Task: estimate the r2SCAN result for Ti on Al's site in RuAl (space group Pm-3m) (CsCl type structure, 108-site supercell).
Answer: magnetic moment on the Ti atom 0.00 Bohr magnetons